DFT results

Compound; Space group; System; Functional; Remark; Result; experimental value
delafossite copper aluminum oxide; R-3m; uniaxial strain ∥ [0001]: -1%; PET-OMat-S (machine-learned potential); -; "mean lattice thermal conductivity at 300 K 47.50 W/(m K); lattice thermal conductivity across the c axis at 300 K 41.11 W/(m K); lattice thermal conductivity along the c axis at 300 K 60.28 W/(m K); mean lattice thermal conductivity at 300 K with a single isotope of each element 48.13 W/(m K)"; unstrained CuAlO2 (delafossite, R-3m): thermal conductivity 3.5 W/(m K) (298 K), thermal conductivity 3.5 W/(m K) (298 K, bulk material)
Cd₃Hg₃S₄Se₂; P3m1; -; DFT (r2SCAN); without LO-TO splitting; highest zone-center phonon frequency 284 cm⁻¹; -